First-principles data

| Crystal | Symmetry | Case | Functional | Result |
|---|---|---|---|---|
| ZrOI2 | Immm | - | r2SCAN+rVV10 | V/N 29.6 Å^3/atom |
| KCa4(BO3)3 | Ama2 | - | DFT-r2SCAN | ε(0) 14.7 |
| Cs5Hg6Sn5F29 | P2/m | - | DFT-r2SCAN | theoretical band-gap energy 2.89 eV |
| cesium hexafluorotantalate (CsTaF6) | R3 | NSP calculation | DFT-r2SCAN | theoretical band-gap energy 7.02 eV |